We ran HSE06+BSE on CaSnO3 (#127) (on the lattice of CaZrO3) and found that its R at 589 nm is 12.20 % and its index of refraction n for 589 nm light is 2.073.

When Ta4AuC2P (#187) is calculated with PET-MAD-S 1.6 (machine-learned potential), the elastic stiffness c44 is 117.7 GPa, the VRH Poisson's ratio is 0.292, the v_L (polycrystal) is 4.870 km/s, the isotropic aggregate V_S is 2.640 km/s and the Debye temperature from elastic constants is 362.6 K.

When GaB4AsSb4 (R3m) is calculated with HSE (remark: doubtful: it includes the strain energy of another functional's geometry), the formation energy per atom is 0.19 eV atom⁻¹.

We ran HSE on InMnGaCl6 (P312) (spins ferromagnetic) and found that its theoretical energy gap is 2.78 eV.

We ran rVV10 on C22H18B2 (#14) (at 8 GPa) and found that its electron effective mass is 1.28 mₑ.

We ran MS-B86bl on Hf2WAl2Ga (C2/m) (+6.75% shear strain between [001] and [010]) and found that its electronic density of states near the Fermi level (within about 0.2 eV) is 0.623 states/eV per atom.

We ran Stillinger-Weber (force field) on Hg6TeS5 (#157) (remark: without LO-TO splitting) and found that its highest-frequency Γ mode without LO–TO splitting is 347 1/cm.

We ran r²SCAN on ScPd2Sb (P63/mmc) and found that its electronic density of states near the Fermi level (within about 0.4 eV) is 0.536 states/eV per atom and its relative energy vs. the Fm-3m polymorph is 22.37 meV/atom.

We ran PET-OMat-S (machine-learned potential) on Ca3FeNb2O9 (#164) and found that its V/N is 12.7 A^3/atom.

We ran r2SCAN+D3(BJ)-ATM on C10H8As3O6V (C2) and found that its V/N is 13.1 A^3/atom.

When Sn2PbBi2 (#139) (on the lattice of Sn2HgBi2) is calculated with r²SCAN (remark: doubtful), the electronic density of states near the Fermi level (within about 0.2 eV) is 0.596 states/eV per atom.

We ran rSCAN on Mo2Ga2C (#194) (+1.6% uniaxial strain along [0001]) and found that its electronic density of states near the Fermi level (within about 0.2 eV) is 0.390 states/eV per atom.

When KNaSe (#129) is calculated with MS2 (remark: doubtful: it includes the strain energy of another functional's geometry), the formation energy per atom is -1.18 eV atom⁻¹.

We ran PET-OMat-S (machine-learned potential) on Mg2Hg2S3Te (#160) and found that its formation energy per atom is -0.61 eV atom⁻¹.

We ran r²SCAN on GaAl4P2As3 (#160) and found that its theoretical direct gap E_g,dir is 2.021 eV.

We ran HSE on Ba2SeH2 (I4/mmm) (-0.8% uniaxial strain along [100]) and found that its V/N is 24.1 A^3/atom.